Mg3Ag4Al in I4/mmm by HSE12s -> DOS within ~0.4 eV of EF 0.213 states/eV per atom
Ni5Ga6 in Immm, (001) surface, 11.9 Å film by HSE06 (remark: doubtful: it includes the strain energy of another functional's geometry) -> surface energy γ 1.28 J m-2
TaCo2Al in Fm-3m, In substituting for Ta, 1 in 8 by r2SCAN -> unit cell dimension a 5.926 angstrom, average bond length at the dopant site (8 nearest neighbors) 2.630 angstrom, per-atom volume change ΔV/V0 0.248 %
Br6 Ca2 Hg1 in C2/m, no. 12, neutral Hg_i, 27-atom supercell by SOGGA -> computed largest energy gap near the Fermi level 1.301 eV, computed E_LUMO − E_HOMO 1.006 eV
delta-phase Y4Zr3O12, (0001) face, 8.8 Å thin film by HSE06 -> surface energy γ 0.84 J m-2
B2 Rh5 Sc2 V1 in P4/mbm, no. 127, Nb_V, 1-in-4 replacement by r2SCAN+rVV10 -> DOS within ~0.4 eV of EF 0.364 states/eV per atom, near-EF spin polarization 30.24 %, net μ_spin per cell 5.51 Bohr magnetons, largest local magnetic moment (spin contribution) 1.710 Bohr magnetons
Cd5 Se6 Zn1 in P1, no. 1 by HSE06 -> unit cell dimension a 4.285 angstrom, lattice constant b 7.009 angstrom, c 11.38 angstrom
Pt1 S6 Te2 in C2/m, no. 12 by HSE06+D3 -> unit cell dimension a 11.96 angstrom, lattice constant b 3.583 angstrom, c 11.18 angstrom, theoretical density 4.856 g/cm^3, ⟨dNN⟩ 2.428 angstrom, lattice angle β of the conventional cell 113.4 °